First-principles data

* alpha-MoGe₂: r²SCAN modulus of elasticity in shear 125 GPa, Young's modulus (Y) 301 GPa
* triclinic Mo₃Cr₂LiO₁₂ (space group P-1, #2): r²SCAN+U modulus of elasticity in shear 34 GPa, Young's modulus (Y) 89 GPa
* TaVC (space group P3m1): r²SCAN+rVV10 modulus of elasticity in shear 127 GPa, Young's modulus (Y) 327 GPa
* Sr3Zn3Al (space group Cmcm): r²SCAN modulus of elasticity in shear 20 GPa, Young's modulus (Y) 51 GPa
* NaBaY(BO3)2 (space group R-3): r²SCAN modulus of elasticity in shear 23 GPa, Young's modulus (Y) 62 GPa
* tetragonal Sc₄GeSe₃ (space group I4/mmm, #139): r²SCAN modulus of elasticity in shear 56 GPa, Young's modulus (Y) 138 GPa
* hexagonal Bi₂FeLu₆ (space group P-62m, #189): r²SCAN+rVV10 modulus of elasticity in shear 43 GPa, Young's modulus (Y) 106 GPa
* tetragonal In₂MgTe₄ (space group I-4, #82): r²SCAN modulus of elasticity in shear 14 GPa, Young's modulus (Y) 35 GPa